Computed values

When Li₂MnF₄ in Pmmn is calculated with r²SCAN+U, the atomic volume is 12 Å³ per atom. We ran r²SCAN+U with the gap of HSE06, with independent particles on 3R-CuRhO₂ and found that its film extinction coefficient at 248 nm is 1.23 and its thin-film refractive index (n) at λ = 248 nm is 2.71.